HSE06 on r²SCAN+rVV10 geometries gives non-polar orthorhombic (Pbcn) HfO2 with Zr on 25% of the cation sites, with the dopants filling adjacent cation planes in turn, normal to the polar phase's b axis (relaxed lattice, Hf24Zr8O64 simulation cell) (remark: not checked against measurements) an energy above the polar orthorhombic phase (Pca2_1) of 7.5 meV per formula unit.
HSE06 on r²SCAN+rVV10 geometries gives orthorhombic antipolar HfO2 (space group No. 61, Pbca) containing zirconium on 50% of its cation sites (fully relaxed Hf16Zr16O64 supercell, one special quasi-random structure) (remark: not checked against measurements) an energy above the polar orthorhombic phase (Pca2_1) of -10.5 meV per formula unit.
DFT (r2SCAN) predicts that antipolar orthorhombic (Pbca) ZrO2 with La on 12.5% of the cation sites and compensating vacancies on 3.12% of the O sites, with the dopants filling adjacent cation planes in turn, normal to the polar phase's a axis (stress-free, Zr28La4O62 cell) (remark: not checked against measurements; a more distorted form of the stress-free polar phase is lower) has an energy above the polar orthorhombic phase (Pca2_1) of -16.4 meV per formula unit.
HSE06 on r²SCAN+rVV10 geometries gives Ga+Ta co-substituted Hf0.5Zr0.5O2 with the tetragonal P42/nmc structure (cation-site fractions: 3.12% Ga, 3.12% Ta) (fully relaxed Hf15Zr15GaTaO64 supercell, one special quasi-random structure) (remark: the same calculation in r2SCAN+rVV10 missed its lab check) an energy above the polar orthorhombic phase (Pca2_1) of 34.9 meV per formula unit.
DFT-LDA predicts that antipolar orthorhombic (Pbca) ZrO2 with Te on 3.12% of the cation sites (stress-free, one quasi-random Zr31TeO64 cell) (remark: not checked against measurements) has an energy above the polar orthorhombic phase (Pca2_1) of -10.3 meV per formula unit.
r²SCAN+rVV10 predicts that antipolar o-Hf0.5Zr0.5O2 (Pbca) containing 3.12% Ga and 3.12% Sc on a cation basis plus compensating V_O on 1.56% of the O sublattice (fully relaxed Hf15Zr15GaScO63 supercell, one special quasi-random structure) (remark: not checked against measurements) has an energy above the polar orthorhombic phase (Pca2_1) of -13.3 meV per formula unit.
DFT (r2SCAN) gives monoclinic (P21/c) ZrO2 with Lu on 6.25% of the cation sites and compensating vacancies on 1.56% of the O sites (stress-free, one quasi-random Zr30Lu2O63 cell) (remark: not checked against measurements) an energy above the polar orthorhombic phase (Pca2_1) of -45.3 meV per formula unit.
DFT (PBEsol) gives monoclinic (P21/c) HfO2 with Ni on 6.25% of the cation sites and compensating vacancies on 3.12% of the O sites (stress-free, one quasi-random Hf30Ni2O62 cell) (remark: not checked against measurements) an energy above the polar orthorhombic phase (Pca2_1) of -61.5 meV per formula unit.